K2TiNbO6 (Fm-3m); r2SCAN; theoretical VBM–CBM gap 0.00 eV